With MEAM (force field), we obtain for Co6Cu [R-3m, no. 166] an atomic volume of 11 Å³/atom.
With DFT-PBE, we obtain for BiSbTe4Tl2 [C2/m, no. 12] (remark: doubtful: the gap is so narrow that the bands may be inverted) an electron effective mass of 0.10 m_0.
Calculations on H2NNa [I-4, no. 82] (pressure: 2 GPa) with DFT-PBEsol yield an electron effective mass of 0.45 m_0.
With DFT-PBEsol, we obtain for 3C-Ag (pressure: 12 GPa) an electronic DOS in a window of about ±0.2 eV centered on the Fermi energy of 0.248 states/eV per atom, a ⟨vF⟩ of 14.60 10⁵ m/s and a temperature of fusion (T_fus) of 1810 K. Experimentally, Ag (Fm-3m) at ambient pressure has a melting point of 960 °C (99.9% Ag).
With SCAN, we obtain for GeMg2O6Ti [R3, no. 146] (-1.6% strain applied along the [0001] axis) (remark: doubtful) a hole effective mass (harmonic mean over directions) of 1.325 m_0.
Calculations on CoNi4Si10 [I4/mmm, no. 139] (biaxially strained by -2% in the (001) plane) with DFT-PBE yield an electronic DOS in a window of about ±0.4 eV centered on the Fermi energy of 0.245 states/eV per atom, a strain energy of 4.181 meV/atom and a mean in-plane stress σ∥ (positive = tensile) of -2.761 GPa.
With Stillinger-Weber (force field), we obtain for Cd4SSeTe2 [Pm] (-1.5% biaxial strain in the (001) plane) a strain energy of 3.854 meV/atom and a mean in-plane stress σ∥ (positive = tensile) of -1.397 GPa.
With rev-vdW-DF2, we obtain for GePbCSn [Pmm2] (at 4.5 GPa) a calculated bandgap of 0.0 eV.